DFT results

ordered Ge₀.₅Si₀.₅O₂ (P3₁21, No. 152) was studied in HSE06, where its computed band gap equals 6.51 eV.
Within HSE06, Rh₂UO₆ (P4₂/mnm, No. 136) is found to have a computed band gap of 2.06 eV.
Within HSE06, ZrTe₂O₈ (C2/c, No. 15) is found to have a computed band gap of 3.05 eV.
Rb2ZrTe3 (P21/c) was studied in HSE06, where its computed band gap equals 0.77 eV.